{"formula": "Al2 Cu1(0001)", "sg": "P-3m1", "case": "18.7-Å-thick slab", "xc": "EAM (force field)", "γ_surf [J/m2]": 1.0}